Simulation summary

triclinic Pr5Si2O17Se3F (space group P-1, triclinic), V_Si, site 2i at 0.12 0.72 0.38, in the growth that favours it most by r²SCAN with HSE06 band edges -> defect formation enthalpy with the Fermi energy at midgap 3.43 eV